A neutral Sb vacancy defect in tetragonal ThSbSe (P4/nmm, #129) (supercell size: 24 atoms) was studied in r²SCAN, where its mean outward displacement of first-shell atoms from the defect site equals -0.082 Å and its largest displacement of a host atom equals 0.201 Å.
Within r²SCAN, a neutral Te vacancy defect in wurtzite MgTe (P63mc, #186) (supercell size: 36 atoms) is found to have a mean outward displacement of first-shell atoms from the defect site of -0.351 Å and a largest displacement of a host atom of 0.467 Å.
A neutral In-on-Ag antisite defect (next to 12 Ag) in trigonal InAg3 (P-3m1, #164) (supercell size: 36 atoms) was studied in r²SCAN, where its mean outward displacement of first-shell atoms from the defect site equals 0.028 Å and its largest displacement of a host atom equals 0.036 Å.
A neutral Ti vacancy defect (next to 6 C) in rhombohedral Ti2CN (R-3m, #166) (supercell size: 32 atoms) was studied in GGA-PBE, where its mean outward displacement of first-shell atoms from the defect site equals 0.054 Å and its largest displacement of a host atom equals 0.068 Å.
A neutral O vacancy defect (next to 3 Mg and 1 Pt) in orthorhombic PtMg2O4 (Imma, #74) (supercell size: 28 atoms) was studied in LDA, where its mean outward displacement of first-shell atoms from the defect site equals 0.007 Å and its largest displacement of a host atom equals 0.185 Å.
A neutral Ge vacancy defect (site 3 of 5) in orthorhombic Ge4Si (Imm2, #44) (supercell size: 30 atoms) was studied in r²SCAN, where its mean outward displacement of first-shell atoms from the defect site equals -0.463 Å and its largest displacement of a host atom equals 0.889 Å.
A neutral N vacancy defect (site 2 of 8) in monoclinic GeSi5N8 (Pm, #6) (supercell size: 28 atoms) was studied in GGA-PBE, where its mean outward displacement of first-shell atoms from the defect site equals -0.081 Å and its largest displacement of a host atom equals 0.199 Å.
A neutral Mo vacancy defect in cubic AlPtMo6 (Pm-3, #200) (supercell size: 32 atoms) was studied in GGA-PBEsol, where its mean outward displacement of first-shell atoms from the defect site equals -0.016 Å and its largest displacement of a host atom equals 0.148 Å.
Within GGA-PBE, a neutral Cu vacancy defect (site 1 of 2) in orthorhombic Cu2O (Cmme, #67) ((110)-oriented, in-plane biaxial strain of +2.4%, supercell size 24 atoms) is found to have a mean outward displacement of first-shell atoms from the defect site of -0.060 Å and a largest displacement of a host atom of 0.071 Å.
A neutral Ti vacancy defect (next to 1 Hf, 3 Ti and 12 W) in trigonal W8Ti2ZrHf (P3m1, #156) (supercell size: 36 atoms) was studied in GGA-PBE, where its mean outward displacement of first-shell atoms from the defect site equals 0.014 Å and its largest displacement of a host atom equals 0.046 Å.
Within r²SCAN, a neutral S vacancy in Ba2Li2CS (P-6m2) (24-atom cell) is found to have a mean outward displacement of first-shell atoms from the defect site of -0.118 Å and a largest displacement of a host atom of 0.118 Å.
A neutral Li-on-Hg antisite defect in hexagonal LiHg3 (P63/mmc, #194) (supercell size: 24 atoms) was studied in GGA-PBE, where its mean outward displacement of first-shell atoms from the defect site equals -0.062 Å and its largest displacement of a host atom equals 0.335 Å.
Within GGA-PBEsol, a neutral Ge vacancy defect (site 2 of 3) in rhombohedral SiGe7 (R3m, #160) ((111)-oriented, in-plane biaxial strain of +1.6%, supercell size 32 atoms) is found to have a mean outward displacement of first-shell atoms from the defect site of -0.189 Å and a largest displacement of a host atom of 0.406 Å.
A neutral Al vacancy defect in cubic Al2Y (Fd-3m, #227) (supercell size: 24 atoms) was studied in GGA-PBEsol, where its mean outward displacement of first-shell atoms from the defect site equals -0.035 Å and its largest displacement of a host atom equals 0.039 Å.
Within GGA-PBEsol, a neutral As vacancy defect (site 4 of 7) in monoclinic Ga3In4As7 (Cm, #8) (supercell size: 42 atoms) is found to have a mean outward displacement of first-shell atoms from the defect site of -0.297 Å and a largest displacement of a host atom of 1.058 Å.
Within r²SCAN, a neutral Ti vacancy defect (site 2 of 2) in orthorhombic Ti3NbO8 (Cmmm, #65) (supercell size: 24 atoms) is found to have a mean outward displacement of first-shell atoms from the defect site of 0.136 Å and a largest displacement of a host atom of 0.186 Å.
A neutral Ti vacancy defect in rhombohedral TiBaO3 (R3m, #160) ((0001)-oriented, in-plane biaxial strain of -1.6%, supercell size 35 atoms) was studied in GGA-PBE, where its mean outward displacement of first-shell atoms from the defect site equals 0.306 Å and its largest displacement of a host atom equals 0.325 Å.
Within PBE+D3(BJ), a neutral V vacancy in MoVS3Se (P3m1) (24-atom cell) is found to have a mean outward displacement of first-shell atoms from the defect site of 0.080 Å and a largest displacement of a host atom of 0.110 Å.
Within r²SCAN, a neutral Te vacancy defect in α-TeO2 (P41212, #92) (supercell size: 24 atoms) is found to have a mean outward displacement of first-shell atoms from the defect site of 0.369 Å and a largest displacement of a host atom of 1.176 Å.
Within GGA-PBE, a neutral Ti vacancy defect in orthorhombic TiO2 (Pnma, #62) (supercell size: 24 atoms) is found to have a mean outward displacement of first-shell atoms from the defect site of 0.347 Å and a largest displacement of a host atom of 1.062 Å.
A neutral Zr-on-Nb antisite defect in monoclinic MoNbZr2C4 (C2/m, #12) (supercell size: 32 atoms) was studied in GGA-PBE, where its mean outward displacement of first-shell atoms from the defect site equals 0.040 Å and its largest displacement of a host atom equals 0.044 Å.
A neutral Ge-on-Si antisite defect in tetragonal V2Hf2GeSi (P4mm, #99) (supercell size: 24 atoms) was studied in GGA-PBEsol, where its mean outward displacement of first-shell atoms from the defect site equals 0.019 Å and its largest displacement of a host atom equals 0.027 Å.
Within GGA-PBE, a neutral Si-on-Sn antisite (next to 4 Sn) in Sn3Si (P-4m2) (32-atom cell) is found to have a mean outward displacement of first-shell atoms from the defect site of -0.172 Å and a largest displacement of a host atom of 0.173 Å.
A neutral Ag-on-Au antisite defect in sylvanite AgAuTe4 (supercell size: 24 atoms) was studied in GGA-PBEsol, where its mean outward displacement of first-shell atoms from the defect site equals 0.048 Å and its largest displacement of a host atom equals 0.058 Å.